DFT results

compound & case & method & remark & thermodynamic transition level ε(+1/0) relative to the 4H-SiC valence band maximum [eV] \\
\hline
substitutional C at the Si site near the interface between SiO2 and the polar faces of 4H-SiC & 5.8 Å from the SiO2/4H-SiC(0001) Si-face interface (interface 1), on the 4H-SiC side & HISS & one site in one model; the same calculation in HSE06 missed its lab check & 0.14 \\